Computed values

crystal & case & theory & result \\
\hline
gaseous SiOFBr⁻ & doublet, anion of: bromofluorooxosilicon & ωB97X-D3(BJ) & Hirshfeld spin population on the F atom 0.06; Hirshfeld spin population on the Br atom 0.15 \\
gaseous GaHFCl⁺ & doublet, cation of: chlorofluorohydridogallium & ωB97X-D3(BJ) & Hirshfeld spin population on the F atom 0.02; Hirshfeld spin population on the Cl atom 0.97 \\
gaseous SiFClBrI⁺ & doublet, cation of: bromochlorofluoroiodosilane & ωB97X-D3(BJ) & Hirshfeld spin population on the F atom 0.00; Hirshfeld spin population on the Cl atom 0.00; Hirshfeld spin population on the Br atom 0.27; Hirshfeld spin population on the I atom 0.73 \\